DFT results

According to r²SCAN-L, La2Rh4NiPtB2 (I4/mmm, No. 139) has a formation energy of -0.68 eV per atom. At the DFT (r2SCAN) level, MgSnF6 (R-3, No. 148) shows a lattice parameter c of 13.75 Å, a mass density of 3.981 g/cm³ and a ⟨d_NN⟩ of 1.971 Å. Experimentally, MgSnF6 (R-3) has a = 5.31, c = 13.58 Å (LiSbF6 type). According to HISS+SOC, Ba2SrCaAu (P4/mmm, No. 123) has a mean density of states in a window of roughly ±0.2 eV centred on E_F of 0.773 states/eV per atom. According to DFT (PBEsol), PtCd (P4/nmm) has a formation energy of -0.13 eV per atom. At the TPSS level, Sc6YGaO12 (R-3, No. 148) (remark: doubtful: it includes the strain energy of another functional's geometry) shows a formation energy of -3.38 eV per atom. At the hybrid DFT (HSE06) level, InGa2P3 (Cmc2_1, No. 36) shows a calculated lowest direct bandgap of 2.035 eV. At the hybrid DFT (HSE06) level, IrNi7 (Fm-3m) shows a mean density of states in a window of roughly ±0.2 eV centred on E_F of 0.361 states/eV per atom, a spin polarisation in the vicinity of the Fermi level of -34.90 %, a VRH shear modulus G of 65.19 GPa, a Young's modulus (Voigt–Reuss–Hill average) of 173.8 GPa, a C11 of 218.1 GPa and a C12 of 151.7 GPa. At the DFT (PBEsol) level, BaPbS2 (Pm, No. 6) (cell parameters taken from BaSnS2) shows a calculated lowest direct bandgap of 1.258 eV.